First-principles data

At the DFT-PBEsol level, the TiB2(101) surface in #141 shows a vacuum work function of 3.28 eV. When TiB2 (P6/mmm) is measured, the work function is 4.1 eV (298 K).

At the DFT-PBEsol level, the La3CTe(100) surface in #62 shows a vacuum work function of 2.87 eV.